A Hf vacancy defect in monoclinic HfO2 (P2_1/c) (total magnetic moment 1 μB for q = -3 and 0 μB for q = -4) was studied in DD-r²SCAN (remark: one charge is never the lowest (negative U); such values missed their lab check), where its vertical luminescence energy for conduction-band electron capture, initial defect charge -3 equals 2.47 eV and its Franck-Condon photoionization energy for electron release from charge -4 equals 5.59 eV. Substitutional Se neighboring O in an interstitial position in Si (total magnetic moment 1 μB for q = +1 and 0 μB for q = 0) was studied in HISS (remark: such values missed their lab check), where its vertical luminescence energy for conduction-band electron capture, initial defect charge +1 equals 0.09 eV, its Franck-Condon photoionization energy for electron release from charge 0 equals 0.19 eV, its vertical luminescence energy for valence-band hole capture, initial defect charge 0 equals 1.23 eV and its vertical absorption energy for exciting a valence band electron to the defect at charge +1 equals 1.33 eV. Substitutional C on the Si site neighboring H in an interstitial position in β-N4Si3 (total magnetic moment 0 μB for q = +1 and 1 μB for q = 0) was studied in DD-r²SCAN (remark: one charge is never the lowest (negative U); such values missed their lab check), where its vertical luminescence energy for conduction-band electron capture, initial defect charge +1 equals 2.50 eV, its Franck-Condon photoionization energy for electron release from charge 0 equals 4.90 eV, its vertical luminescence energy for valence-band hole capture, initial defect charge 0 equals 2.05 eV and its vertical absorption energy for exciting a valence band electron to the defect at charge +1 equals 4.45 eV. Within DFT-HSE06, F in an interstitial position in m-O2Zr (net magnetization 2 μB (q = +1), 1 μB (q = 0), metastable geometry for q = +1) (remark: the same atoms are lower as another defect; such energies were too low in their lab check) is found to have a vertical luminescence energy for conduction-band electron capture, initial defect charge +1 of 3.81 eV. Within DFT-r2SCAN, Sc on Si's site in 4H-SiC (P63mc) (on the quasi-cubic site of Si, net spin 1 μB at charge 0 and 0 μB at charge -1) (remark: such energies were too low in their lab check) is found to have a vertical luminescence energy for conduction-band electron capture, initial defect charge 0 of 2.07 eV, a Franck-Condon photoionization energy for electron release from charge -1 of 2.54 eV, a vertical luminescence energy for valence-band hole capture, initial defect charge -1 of 0.06 eV and a vertical absorption energy for exciting a valence band electron to the defect at charge 0 of 0.53 eV. Within DD-r²SCAN, N on O's site in alpha-quartz SiO2 (P3221) (net spin 1 μB at charge 0 and 0 μB at charge -1) (remark: such values missed their lab check) is found to have a vertical luminescence energy for conduction-band electron capture, initial defect charge 0 of 3.52 eV, a Franck-Condon photoionization energy for electron release from charge -1 of 6.32 eV, a vertical luminescence energy for valence-band hole capture, initial defect charge -1 of 4.26 eV and a vertical absorption energy for exciting a valence band electron to the defect at charge 0 of 7.06 eV.